a Ga dangling bond back-bonded to three N atoms near the interface of SiO2 on the polar faces of Al0.25Ga0.75N (0.6 Å into the Al0.25Ga0.75N from interface 1, the metal face, (0001), of Al0.25Ga0.75N against SiO2, total charge 0, reaction: Ga-H → bare Ga + H on a nearby anion) was studied in HSE06 (remark: one path at one site in one model; the products have a lower arrangement; not checked against measurements), where its reverse barrier equals 0.06 eV and its reaction energy (final less initial state) equals 1.87 eV.

Vacancy-mediated La diffusion in cubic W (Im-3m) (substitutional on the W site, paired with V_W) was studied in optB86b-vdW on r2SCAN geometries (remark: the same calculation in r2SCAN missed its lab check on differences between solutes; may not be converged with the cell's size), where its activation energy of diffusion with equilibrium vacancies equals 4.53 eV and its activation energy of diffusion at a fixed vacancy concentration equals 1.26 eV.

Within G0W0 from r2SCAN + r2SCAN+rVV10 relaxation energies, the point defect C(i) in cubic Al4 As1 Sb3 (P-43m) (chemically ordered alloy) (remark: a lower state may be missing; spin-orbit coupling matters here, and is left out; not converged with the cell's size; not checked against measurements) is found to have a transition level above valence band (+1/0) of 0.37 eV.

cubic Be1 Cu1 (Pm-3m) (pure shear stress on the (112) plane in the [-1-11] direction) was studied in r²SCAN, where its strain normal to the plane (at 1.4% shear strain) equals 0.3 %, its strain normal to the plane (at 3.5% shear strain) equals 0.8 %, its strain normal to the plane (at 7% shear strain) equals 1.8 %, its strain normal to the plane (at 10.5% shear strain) equals 2.7 %, its strain normal to the plane (at 12.2% shear strain) equals 3.2 % and its strain normal to the plane (at 14% shear strain) equals 3.7 %.

A Zr atom (in C9H17N2Zr; bonded to 2 N and 5 C, and to O of the surface) of the adsorbed product of the step O-H* + ZrCp(NMe2)3 → O-Zr(C5H5)(NMe2)2* + HNMe2 on a-Ta2O5 functionalized with OH at 4.7 groups/nm² (adsorbate coverage of 0.79 per nm²) was studied in HSE06 ΔSCF on r2SCAN+rVV10 geometries (remark: not checked against measurements; one small patch, and a learned potential made the glass; the surface is metastable, as it has a lower form; the product may have lower forms; less sure for a transition metal in a compound), where its core-level Zr 3d5/2 binding-energy shift (relative to Zr bonded to 3 N and 5 C in gaseous ZrCp(NMe2)3) equals 0.17 eV.

V_O–2H complex near the interface of a-SiO2 on a-InGaZnO4 (a-SiO2 side of interface 1, d = 5.6 Å) was studied in HISS (remark: one site in one model; includes a wider rearrangement of the stack; an unsure charge correction; not checked against measurements), where its binding energy (positive if bound) relative to 2 free H atoms (charge +2 before and after) equals 3.88 eV and its binding energy (positive if bound) relative to 2 free H atoms (Fermi level at the CBM of amorphous InGaZnO4) equals 3.88 eV.

A Ge atom (bonded to 2 Si at 2.40 to 2.41 Å and 1 Ge at 2.58 Å; 2.1 Å from the defect's centre; 2.2 Å into the Si0.5Ge0.5 from the interface) at a Ge vacancy (charge 0; 0.7 Å into the Si0.5Ge0.5 from the interface) in a stack of pseudomorphic Si0.5Ge0.5 on Si(001) was studied in HSE06 ΔSCF (remark: atoms' shifts narrowly missed their lab check; one small model of the interface; includes a wider rearrangement of the stack; atoms move off their sites), where its core-level Ge 2p binding-energy shift (relative to the mean line inside the Si0.5Ge0.5 without the defect) equals -0.06 eV.

A Zn atom (bonded to 4 O; 3.38 Å from the defect) at interstitial H (charge -1; as H on metal; nearest metals Zn at 1.6 Å, Zn at 1.8 Å, Ga at 2.5 Å, Zn at 3.1 Å and Zn at 3.3 Å) in amorphous mixed oxide of indium, gallium and zinc in the atomic proportions 1:3:6 was studied in LAK on r2SCAN geometries (remark: such values missed their lab check; a learned potential made the glass; usually not the lowest form at this charge), where its quadrupole coupling C_Q of ⁶⁷Zn equals 19.7 MHz.

The reaction O-H* + AlEt3 → O-AlEt2* + C2H6 (first ligand exchange) on hydroxylated monoclinic ZrO2(-111) surface bearing 4.5 bridging OH per nm² (cell area 1.33 nm²) was studied in r2SCAN+rVV10 (remark: includes a rearrangement of the surface), where its zero-point correction to the adsorption energy before reaction equals 0.03 eV.

An O atom (bonded to H and O, and to Ga of the surface) of intact adsorbed H2O2 on clean GaAs(110) surface (adsorbate coverage of 0.74 per nm²) was studied in r2SCAN on r2SCAN+rVV10 geometries (remark: at best metastable, as a reacted form is lower), where its Bader charge of O (ground state) equals -0.71 e.

A surface Si atom (bonded to 3 Si, and to Si of the adsorbate; 1.5 Å below the adsorbate-free surface's top heavy atom) beside reacted SiH2 (turned into H3OSi (with OH from the slab, on Si)) on OH/H-terminated Si(100)-(2×1) (one of each per dimer, all OH on the same side of the dimer row) (adsorbate coverage of 0.85 per nm²) was studied in r2SCAN ΔSCF on r2SCAN+rVV10 geometries (remark: its lab check passed, but had no case like this; the surface is metastable, as it has a lower form; other products may be lower), where its core-level Si 2p3/2 binding energy (from the vacuum level of the adsorbate-free surface, calibrated to one measured line) equals 103.56 eV, its core-level Si 2p3/2 binding-energy shift (relative to the substrate's own line) equals -0.01 eV, its initial-state part of the Si 2p3/2 shift (relative to the substrate's own line) equals -0.15 eV and its final-state (screening) part of the Si 2p3/2 shift (relative to the substrate's own line) equals 0.14 eV.

Within HSE06 on r2SCAN geometries, an O atom (bonded to 1 In and 2 Ga; 3.04 Å from the defect) at two interstitial H from a split H2 (charge 0; as one H on metal and a hydroxyl; the metals nearest to either H are Zn at 1.6 Å, Zn at 1.9 Å, Ga at 2.3 Å, Zn at 2.5 Å and In at 2.7 Å) in amorphous mixed oxide of indium, gallium and zinc in the atomic proportions 3:1:2 (remark: such values missed their lab check; a learned potential made the glass; includes a lasting rearrangement of the glass) is found to have a quadrupole coupling C_Q of ¹⁷O of 5.19 MHz.

Within LAK ΔSCF on r2SCAN geometries, an O atom (neighbours Ga at 1.88 Å (which has 5 O), In at 2.16 Å (5 O), In at 2.20 Å (5 O), Ga at 2.20 Å (5 O); 1.39 Å from the defect) at an O vacancy (charge 0; the missing O was bonded to 2 In and 2 Ga; nearest metals In at 1.8 Å, Ga at 2.1 Å, Ga at 2.1 Å, In at 2.6 Å and Ga at 3.3 Å) in amorphous In-Ga mixed oxide with a molar In-to-Ga ratio of 1:2 (remark: not checked against measurements; a learned potential made the glass) is found to have a core-level O 1s binding-energy shift (relative to its element's mean in the defect-free film) of 0.18 eV.

One impact of a neutral 25 eV Cl atom on clean TiN(100) (0° (normal) incidence, 1.08 Å from N at the surface top and 1.12 Å from Ti 0.2 Å below the top, 0 K, depth below the topmost host atom, negative for positions above it) was studied in r2SCAN molecular dynamics (remark: the total energy wasn't well conserved; one trajectory, not a mean), where its gain in potential energy (at 0.7 fs) equals -2.83 eV, its gain in potential energy (at 5.8 fs) equals -3.22 eV, its gain in potential energy (at 10.9 fs) equals -2.59 eV, its gain in potential energy (at 16.3 fs) equals 2.72 eV, its gain in potential energy (at 21 fs) equals 11.15 eV and its gain in potential energy (at 24.9 fs) equals 10.40 eV.

An In atom (bonded to 5 O; 3.14 Å from the defect) at an O vacancy with one H 2.1 Å away (charge -1; as H on metal; the missing O was bonded to 2 Ga and 1 Zn; the metals nearest to the vacant site are Ga at 1.4 Å, Ga at 1.4 Å, Zn at 1.9 Å, Ga at 3.8 Å and In at 3.8 Å) in a-InGaZnO4 at a low density of 5.24 g/cm³ was studied in r²SCAN (remark: not checked against measurements; a learned potential made the glass; metals trap two of the electrons, and in HSE06 such forms are almost never as stable as charge +1; without the cell's charged background, about 0.2 eV higher per unit of positive charge; with the core hole its sign may differ), where its initial-state In 1s binding-energy shift (relative to its element's mean in the defect-free film) equals 0.22 eV and its initial-state In 1s binding-energy shift (relative to the same atom without the defect) equals 0.02 eV.

SnCl4 adsorbed on bare monoclinic HfO2(-111) (coverage 0.76 per nm², intact) was studied in ωB97M-V//r2SCAN+rVV10 (remark: not checked against measurements), where its adsorption energy (negative if bound) equals -2.92 eV.

Ta(Hf)-La(Zr) in Hf1 O4 Zr1 (Pc) (polar orthorhombic phase, Hf and Zr in alternate (001) planes, charge +1, spin 1/2, about C1 symmetry, nucleus: Hf with 7 O at 2.01 to 2.33 Å, 2.08 Å from the atom with the most spin) was studied in DD-PBE0 on HSE06 geometries (remark: a lower, rearranged state exists), where its net spin on the atom (in its Voronoi cell) equals -0.011 electrons.

Within HSE06, Zn(Al)-Mg(Al) in alpha-Al2O3 (R-3c) (charge 0, spin 1, about C1 symmetry, nucleus: O with 2 Al at 1.84 to 1.94 Å, 1 Zn at 1.93 Å and 1 Mg at 2.06 Å, 2.92 Å from the atom with the most spin) is found to have an isotropic ¹⁷O hyperfine coupling a of -13.8 MHz, an axial ¹⁷O hyperfine coupling b (A∥ = a + 2b) of -28.6 MHz, a quadrupole coupling eQVzz/h of ¹⁷O of -8.16 MHz, a field-gradient asymmetry η of 0.26, a net spin on the atom (in its Voronoi cell) of 0.348 electrons and a net s spin on the atom (in its PAW sphere) of 0.006 electrons.

Within a mean-field microkinetic model on RPBE//rev-vdW-DF2 (worse than guessing on published processes), two-step (AB) thermal ALD of Pt on single-crystal Pt(111), A = Pt(CH2CHCH2)2, B = H2 (doses: 10 Pa for 2 s then 100 Pa for 10 s, with 5 s purges) (remark: this model missed its lab check; the precursor already loosens a ligand as it lands; the model has no sink for the precursor's carbon, so any that stays limits growth) is found to have a lowest temperature of the ALD window (scanned from 50 to 400 °C) of 50 °C.

thermal ALD of ZrAl3 on Al-terminated D0₂₃-ZrAl3(110) from ZrF4, then Al(CH3)3, then H2 (doses: 10 Pa for 2 s then 100 Pa for 10 s then 100 Pa for 10 s, with 5 s purges) was studied in a mean-field microkinetic model on RPBE//rev-vdW-DF2 (worse than guessing on published processes) (remark: this model missed its lab check; saturation is unsure, as dense layers rebuild the surface; no growth of ZrAl3, with solid ZrC favoured; that may be false, as this functional puts deposition too far uphill), where its net Al growth per cycle (200 °C) equals 0.00 atoms/nm² and its net Zr growth per cycle (200 °C) equals 0.00 atoms/nm².

Within r2SCAN+rVV10, polar orthorhombic (Pca21) Hf0.5Zr0.5O2 (film orientation (011), biaxial strain 0%, one Hf16Zr16O64 SQS, switching path: uniform, polar ↔ spacer layer swap) is found to have a volume per cation site (at the transition state) of 33.66 Å³ and a calculated band gap (at the transition state) of 4.91 eV.

Within HISS, an O vacancy plus N close to the interface between HfO2 and the (0001) face of GaN (GaN(0001)/a-HfO2, Ga face, interface 1, distance 0.8 Å into a-HfO2) (remark: one site in one model; includes a wider rearrangement of the stack; not checked against measurements) is found to have a binding energy (positive if bound) relative to a free N atom (charge +1 before and after) of 4.06 eV, a binding energy (positive if bound) relative to a free N atom (charge 0 before and after) of 5.13 eV and a binding energy (positive if bound) relative to a free N atom (Fermi level at the CBM of GaN) of 7.62 eV.

Within RPBE//rev-vdW-DF2, the reaction Ti(C6H6)2(g) + 6 Al(CH3)2Cl(g) + 9/2 H2(g) → Al3Ti(s) + 3 Al(CH3)Cl2(g) + 2 C6H6(g) + 9 CH4(g) (remark: this method missed its lab check, putting depositions too far uphill) is found to have an electronic reaction energy of -7.78 eV, a reaction free energy with each gas at 1 bar (200 °C) of -7.50 eV, a reaction free energy with each gas at 1 bar (300 °C) of -7.59 eV and a reaction free energy with each gas at 1 bar (400 °C) of -7.66 eV.

InAlP2 (space group P-4m2) in which Be replaces 6.25% of the Al atoms (6.8×10²⁰ cm⁻³) (non-SOC calculation, ordered alloy host at its undoped r2SCAN lattice constants, periodic neutral impurity array) was studied in HSE06 on r2SCAN geometries (remark: not checked against measurements), where its Fermi level below the valence band edge equals 0.232 eV and its Fermi level below the conduction band edge equals 2.452 eV.